Simulation summary

At the rev-vdW-DF2 level, O on S's site beside O on S's site in the same plane in free-standing monolayer 2H-MoS2 shows a lowest-energy charge state for a mid-gap Fermi level of 0.00 e.